{"compound": "amorphous SiO2 with 4.1 OH per 100 Å² of surface", "system": "reaction O-H* + MoCp2H2 → O-MoH(C5H5)2* + H2 (MoCp2H2 = bis(cyclopentadienyl)dihydridomolybdenum) at a full inhibitor layer of bis(dimethylamino)dimethylsilane (bound by SiMe2(NMe2)2 + H* → SiC4H12N* + C2H7N; 2.1 per nm²), cell footprint 1.45 nm²", "method": "r2SCAN+rVV10", "remark": "a spectator ligand has slipped on or left its metal; an unconfirmed saddle; one patch of a glass that a learned potential made; the slab has a lower form", "q_Bader of the reacting O atom at the transition state [e]": -1.45, "q_Bader of the reacting Mo atom at the transition state [e]": 1.47}